{"formula": "ordered Cd0.5Zn0.5O", "sg": "Cm", "case": "Cu substitutional on Cd (site 2 of 2), doped with 25% copper", "xc": "HSE06", "theoretical widest gap in the density of states around EF [eV]": 1.552, "theoretical gap between the highest occupied and lowest unoccupied levels [eV]": 1.552, "total magnetic moment per cell [μB]": 1.001, "maximum atom-resolved spin moment [μB]": 0.757}
{"formula": "SnPtRhSc", "sg": "I-4m2", "case": "Ag substitutional on Rh, substitution level 1/8", "xc": "PBEsol", "energy of substitution [eV]": 1.36}
{"formula": "Ni6PdCo3", "sg": "P21/m", "case": "(010) slab, 3.5 Å thin film", "xc": "EAM (force field)", "γ_surf [J m⁻²]": 1.91}
{"formula": "SbTe5", "sg": "P2/m", "case": "P substituting for Sb, 1 in 4", "xc": "PBEsol", "remark": "doubtful: it relaxed to a cell whose proportions differ from the given one's by over 8%", "energy of substitution [eV]": 0.84}
{"formula": "AlGa4Pd", "sg": "I4/mcm", "xc": "PBEsol", "density of states N(E) averaged over approximately EF ± 0.4 eV [states/eV per atom]": 0.244}
{"formula": "B2 UAs", "case": "(110) slab, 14.6 Å thin film", "xc": "r2SCAN", "remark": "doubtful: it includes the strain energy of another functional's geometry", "γ_surf [J m⁻²]": 0.88}
{"formula": "MgRb2Cl2I2", "sg": "I4/mmm", "xc": "SevenNet-l3i5+D3(BJ) (machine-learned potential)", "lowest zone-center optical phonon frequency (negative if imaginary) [cm-1]": 39.09}
{"formula": "HfTe5", "sg": "Cm", "xc": "rVV10", "B0 [GPa]": 23}
{"formula": "Au2Mg2Ca", "sg": "P4/mmm", "case": "neutral Mg-on-Au antisite defect, 30-site supercell, all Δμ = 0 relative to the elemental phases", "xc": "r2SCAN", "E_form [eV]": 1.52}
{"formula": "MgGa2SnAs4", "sg": "I-42m", "case": "Tl substituting for Ga, 1 in 8", "xc": "vdW-DF-cx", "theoretical gap between the highest occupied and lowest unoccupied levels [eV]": 0.183}
{"formula": "RhCaN", "sg": "P4/mmm", "case": "(110) slab, 12.6 Å thin film", "xc": "BLYP", "remark": "doubtful", "WF [eV]": 2.89}
{"formula": "HfV2B6", "sg": "P-31m", "case": "Al substituting for B, 1 in 18", "xc": "r2SCAN", "energy of substitution [eV]": 4.01}
{"formula": "IrB3", "sg": "P-6m2", "case": "(11-20) slab, 5.8 Å thin film", "xc": "HSE06", "remark": "doubtful: it includes the strain energy of another functional's geometry", "γ_surf [J m⁻²]": 1.99}
{"formula": "PbBa2B6O12", "sg": "R-3", "case": "neutral interstitial Pb, 42-site supercell, all Δμ = 0 relative to the elemental phases", "xc": "SCAN+rVV10", "remark": "doubtful: it includes the strain energy of another functional's geometry", "E_form [eV]": 2.13}
{"formula": "ordered Sn0.25Ge0.75", "sg": "Cmcm", "xc": "r2SCAN+SOC", "ΔHf [eV/atom]": 0.04}
{"formula": "IrTi2O5", "sg": "C2/m", "case": "(001) slab, 9.7 Å thin film", "xc": "r2SCAN", "VBM depth below vacuum [eV]": 4.33}
{"formula": "Al8Co4Sc", "sg": "I4/mmm", "case": "neutral Al-on-Co antisite defect, 26-site supercell, all Δμ = 0 relative to the elemental phases", "xc": "HSE06", "remark": "doubtful: it includes the strain energy of another functional's geometry", "E_form [eV]": 0.15}
{"formula": "Sn3Pd2Mg8", "sg": "Cmmm", "case": "(100) slab, 13.0 Å thin film", "xc": "r2SCAN+rVV10", "remark": "doubtful: it includes the strain energy of another functional's geometry", "γ_surf [J m⁻²]": 0.69}
{"formula": "ordered MgGe0.5Si0.5As2", "sg": "I-4", "xc": "r2SCAN", "G_VRH [GPa]": 30.69, "Young's modulus (Voigt–Reuss–Hill average) [GPa]": 79.20, "C11 [GPa]": 99.21, "C12 [GPa]": 44.95, "C13 [GPa]": 51.55, "C33 [GPa]": 75.50}
{"formula": "B2 NiAl", "sg": "Pm-3m", "case": "Mn substituting for Ni, 1 in 16", "xc": "AM05", "energy of substitution [eV]": 1.03}
{"formula": "Ge5Si", "sg": "P21/m", "xc": "optB88-vdW", "theoretical min. direct gap [eV]": 0.387}
{"formula": "Co4AlTa", "sg": "F-43m", "xc": "AM05", "remark": "doubtful: it includes the strain energy of another functional's geometry", "ΔHf [eV/atom]": -0.29}
{"formula": "ordered AuIn0.5Al1.5", "sg": "P-4m2", "case": "Ge substitutional on In, substitution level 1/4", "xc": "LDA", "remark": "doubtful: it includes the strain energy of another functional's geometry", "energy of substitution [eV]": 0.31}
{"formula": "Cu7Ir", "sg": "Fm-3m", "xc": "PBEsol", "density of states N(E) averaged over approximately EF ± 0.4 eV [states/eV per atom]": 0.514}
{"formula": "La5AgSe8", "sg": "I-4", "case": "S substituting for Se (site 1 of 2), 1 in 16", "xc": "HSE06", "theoretical widest gap in the density of states around EF [eV]": 2.155, "theoretical gap between the highest occupied and lowest unoccupied levels [eV]": 2.155}
{"formula": "MgCd6Se3Te4", "sg": "R3m", "case": "Bi substituting for Cd (site 5 of 6), 1 in 18", "xc": "r2SCAN+D4", "total magnetic moment per cell [μB]": 0.999, "maximum atom-resolved spin moment [μB]": 0.384}
{"formula": "Hf3TiS8", "sg": "R-3m", "xc": "PET-OMat-S+D3(BJ) (machine-learned potential)", "mean atomic volume [Å³ per atom]": 21.3}
{"formula": "Mg2MnI6", "sg": "P-31m", "xc": "r2SCAN+rVV10", "remark": "doubtful", "conduction-band effective mass [m0]": 1.36}
{"formula": "ZnTi2Zr3", "case": "(110) film, thickness: approx. 9 Å", "xc": "PBEsol+DMFT", "largest paramagnetic-state d-shell local moment at long times [μB]": 0.322, "largest instantaneous d-shell moment m_inst [μB]": 1.699, "mass enhancement m*/m": 1.123}
{"formula": "Au4Tl2S3", "sg": "Pmmn", "case": "Ni substitutional on Au (site 2 of 2), substitution level 1/16", "xc": "HSE06", "theoretical widest gap in the density of states around EF [eV]": 1.688, "theoretical gap between the highest occupied and lowest unoccupied levels [eV]": 1.688, "total magnetic moment per cell [μB]": 1, "maximum atom-resolved spin moment [μB]": 0.889, "expt.": "undoped Au4Tl2S3 (phase not stated): band gap 1.63 eV (direct)"}
{"formula": "CuCo4", "sg": "R-3m", "case": "(10-11) slab, 8.5 Å thin film", "xc": "r2SCAN", "total magnetic moment per atom [μ_B/atom]": 1.46}
{"formula": "t-HfO2", "case": "W substitutional on Hf, doped with 12.5% tungsten", "xc": "CAM-B3LYP", "theoretical widest gap in the density of states around EF [eV]": 6.078, "theoretical gap between the highest occupied and lowest unoccupied levels [eV]": 6.078, "total magnetic moment per cell [μB]": 2, "maximum atom-resolved spin moment [μB]": 1.144, "expt.": "undoped HfO2 (amorphous): band gap 5.7 eV (electron energy loss spectroscopy)"}